Mn2Pd3O8 (C2/m); r2SCAN+U and HSE06; vibrational frequency with the highest IR intensity 527 cm⁻¹; integrated intensity of the strongest infrared absorption band 1297 km/mol; summed IR intensity ΣI_IR 7266 km/mol; ωLO,max 657 cm⁻¹
AgBS2 (P2_1); r2SCAN; vibrational frequency with the highest IR intensity 860 cm⁻¹; integrated intensity of the strongest infrared absorption band 862 km/mol; summed IR intensity ΣI_IR 1852 km/mol; ωLO,max 919 cm⁻¹
titanium pyroarsenate (C2/c); r2SCAN; vibrational frequency with the highest IR intensity 800 cm⁻¹; integrated intensity of the strongest infrared absorption band 2371 km/mol; summed IR intensity ΣI_IR 13091 km/mol; ωLO,max 1013 cm⁻¹
HgCdS2 (Pmn2_1); r2SCAN+rVV10 and r2SCAN; vibrational frequency with the highest IR intensity 209 cm⁻¹; integrated intensity of the strongest infrared absorption band 412 km/mol; summed IR intensity ΣI_IR 1320 km/mol; ωLO,max 297 cm⁻¹
BaCuTeO6 (P312); r2SCAN and HSE06; vibrational frequency with the highest IR intensity 477 cm⁻¹; integrated intensity of the strongest infrared absorption band 2423 km/mol; summed IR intensity ΣI_IR 4517 km/mol; ωLO,max 686 cm⁻¹
tetragonal lithium indium oxide; r2SCAN; vibrational frequency with the highest IR intensity 223 cm⁻¹; integrated intensity of the strongest infrared absorption band 941 km/mol; summed IR intensity ΣI_IR 2634 km/mol; ωLO,max 672 cm⁻¹
Ca5SnS6 (C2/m); r2SCAN; vibrational frequency with the highest IR intensity 218 cm⁻¹; integrated intensity of the strongest infrared absorption band 980 km/mol; summed IR intensity ΣI_IR 6171 km/mol; ωLO,max 333 cm⁻¹
CBBF (R32); r2SCAN; vibrational frequency with the highest IR intensity 738 cm⁻¹; integrated intensity of the strongest infrared absorption band 2066 km/mol; summed IR intensity ΣI_IR 5665 km/mol; ωLO,max 1380 cm⁻¹
CsCoCl3·2H2O (Pcca); r2SCAN+U and HSE06; vibrational frequency with the highest IR intensity 3446 cm⁻¹; integrated intensity of the strongest infrared absorption band 2534 km/mol; summed IR intensity ΣI_IR 7246 km/mol; ωLO,max 3549 cm⁻¹
Sr5Ti5O13 (P-1); PBEsol+U; vibrational frequency with the highest IR intensity 541 cm⁻¹; integrated intensity of the strongest infrared absorption band 4902 km/mol; summed IR intensity ΣI_IR 47733 km/mol; ωLO,max 745 cm⁻¹
Cu2Sc2Ge4O13 (P2_1/m); r2SCAN and HSE06; vibrational frequency with the highest IR intensity 477 cm⁻¹; integrated intensity of the strongest infrared absorption band 2521 km/mol; summed IR intensity ΣI_IR 14666 km/mol; ωLO,max 1020 cm⁻¹
cobalt monoxide (R-3m); r2SCAN+U and HSE06; vibrational frequency with the highest IR intensity 371 cm⁻¹; integrated intensity of the strongest infrared absorption band 753 km/mol; summed IR intensity ΣI_IR 1183 km/mol; ωLO,max 581 cm⁻¹; vs expt.: CoO (Fm-3m): zone-centre LO phonon 546 cm⁻¹
perovskite praseodymium scandate; r2SCAN; vibrational frequency with the highest IR intensity 330 cm⁻¹; integrated intensity of the strongest infrared absorption band 741 km/mol; summed IR intensity ΣI_IR 5395 km/mol; ωLO,max 657 cm⁻¹
Hf3SiO8 (P-43m); r2SCAN; vibrational frequency with the highest IR intensity 580 cm⁻¹; integrated intensity of the strongest infrared absorption band 6082 km/mol; summed IR intensity ΣI_IR 11907 km/mol; ωLO,max 894 cm⁻¹
dolomite calcium magnesium carbonate (R-3); r2SCAN; vibrational frequency with the highest IR intensity 1431 cm⁻¹; integrated intensity of the strongest infrared absorption band 5269 km/mol; summed IR intensity ΣI_IR 7308 km/mol; ωLO,max 1585 cm⁻¹
barium nitride hydride (R-3m); r2SCAN; vibrational frequency with the highest IR intensity 101 cm⁻¹; integrated intensity of the strongest infrared absorption band 3784 km/mol; summed IR intensity ΣI_IR 8735 km/mol; ωLO,max 800 cm⁻¹